Compound & Symmetry & System & Functional & Remark & Result \\
\hline
B2 InLa & - & - & r²SCAN & - & net moment 0.00 μB per atom \\
(001) ThCr2Si2-type Co$_{2}$LaSi$_{2}$ surface & - & - & RPBE & - & adsorption energy of H by RPBE -0.23 eV; adsorption energy of N by RPBE -0.46 eV; adsorption energy of H less that of N by RPBE 0.23 eV \\
(0001) AuHf$_{2}$Pt$_{5}$ surface & #189 & - & r²SCAN & - & surface energy 1.65 J/m² \\
CsTe$_{6}$Th$_{2}$ & #38 & - & PBE & - & volume 39.3 Å³ per atom \\
BiLaO$_{3}$ & #129 & - & r2SCAN+D4 & - & volume 17.0 Å³ per atom \\
Pt$_{3}$Sr & #166 & - & r²SCAN & - & volume 19.3 Å³ per atom \\
Pr$_{2}$Pt$_{2}$Sc & #148 & - & r²SCAN & - & density 9.60 g/cm³; energy above competing phases 30 meV/atom; states at Fermi level 0.97 per eV per atom \\
antiperovskite La3InO & Pm-3m & - & optB86b-vdW & - & energy of formation -1.52 eV per atom \\
BrLi$_{3}$O$_{4}$S & #186 & - & r²SCAN & - & calculated band gap 6.35 eV \\
(0001) C$_{3}$Hf$_{4}$MoN$_{2}$ surface & #166 & - & RPBE & - & energy of CH4's fragments side by side in RPBE -0.92 eV \\
Y3Pd13Sb2 & P4/mmm & - & r²SCAN & - & net moment 0.00 μB per atom \\
CuGaSiSe4 & I-4 & - & HSE06 & - & calculated least direct gap 2.69 eV \\
NdRh2In7 & P4/mmm & - & r²SCAN & - & density 8.43 g/cm³; energy above competing phases 1 meV/atom; states at Fermi level 0.31 per eV per atom \\
Ge grown at 900 °C and doped with Ga to 10^17 cm⁻³ & - & - & VASP (PBEsol with hybrid band edges) & in holes, at the solubility limit & log10 of the doping limit per cm³ 20.67 \\
Li$_{2}$MoO$_{6}$Zr & #146 & - & r2SCAN+rVV10 & - & net moment 0.00 μB per atom \\
ILa$_{3}$Ni$_{4}$ & #187 & - & r2SCAN+rVV10 & - & density 7.00 g/cm³; energy above competing phases 16 meV/atom; cohesive energy 4.79 eV/atom; states at Fermi level 1.13 per eV per atom \\
Si: the Si(001) surface with 1 B, 4 P and 1 H added, structure 2eda7d & - & - & our DFT code (PBEsol) & - & energy from the start -3.00 eV \\
As$_{2}$HgO$_{3}$ & #191 & - & HSE06 & - & calculated band gap 1.61 eV \\
Au$_{2}$O$_{6}$PdTi & #2 & - & rev-vdW-DF2 & - & energy of formation -1.04 eV per atom \\
CaAs2O6 & P-31m & - & r²SCAN & - & binding energy of a hydrogen-like donor 102.37 meV; orbital radius of a hydrogen-like donor 7.5 Å; static permittivity that screens a point charge 9.6 \\
marcasite-type RuSb2 & Pnnm & (101) surface & PBE & - & work function 4.57 eV \\
(11-1) F$_{8}$SbTl surface & #2 & - & band alignment in G0W0 (on r2SCAN's bands) & - & ionisation energy by G0W0 12.45 eV; electron affinity by G0W0 at the most stable face 5.81 eV \\
BaZrN2 & P4/nmm & - & r2SCAN+rVV10 & - & volume 18.1 Å³ per atom \\
Ag$_{10}$PdSb & #12 & - & PBEsol & - & bulk modulus 116 GPa \\
In(HCO2)2(OH) & I-42d & - & r²SCAN & - & calculated least direct gap 5.15 eV \\
(101) molybdenum dinitride surface & #122 & - & r2SCAN+rVV10 & - & surface energy 0.81 J/m² \\
Ac3Au2Si2 & Immm & (001) surface & r²SCAN & - & work function 2.28 eV \\
potassium nitrite & #44 & - & r2SCAN+rVV10 & - & net moment 0.00 μB per atom \\
NaBe12S12Cl & R3 & - & r²SCAN & - & volume 15.2 Å³ per atom \\
thallium oxychloride & #12 & - & r2SCAN+rVV10 & - & energy of formation -0.88 eV per atom \\
GeS$_{4}$Ta & #156 & - & r2SCAN+rVV10 & the magnetic order is undecided & largest atomic moment 0.32 μB; magnetisation 0.07 T; size of the spin polarisation at Fermi level 60 %; lead of parallel spins over the best other order 0.0 meV per magnetic atom \\
(100) CrMn surface & #221 & - & r2SCAN+rVV10 & - & surface energy 2.01 J/m² \\